First-principles data

Compound  Symmetry  Case  Method  Remark  ¹⁷O A_iso [MHz]  Oxygen-17 anisotropic hyperfine constant b, defined by A∥ = a + 2b [MHz]
quartz (O2Si)  P3_221  pair made of B at the Si position and B at the Si position (BSi–BSi), charge -1, spin 1/2, about C1 symmetry, nucleus: O with 1 B at 1.44 Å and 1 Si at 1.60 Å, 2.39 Å from the atom with the most spin  r²SCAN on HSE06 geometries  in a test radical the isotropic part was over 25% off the all-electron value  -17.2  -7.92
ordered Hf0.5Zr0.5O2  Pc  Ge at the Hf position (GeHf), polar orthorhombic phase, Hf and Zr in alternate (001) planes, charge -1, spin 1/2, about C1 symmetry, nucleus: O with 2 Zr at 2.12 to 2.19 Å, 1 Hf at 2.20 Å and 1 Ge at 2.31 Å, 2.31 Å from the atom with the most spin  r²SCAN on HSE06 geometries  this charge is never the stable one; in a test radical the isotropic part was over 25% off the all-electron value  -79.2  -13.3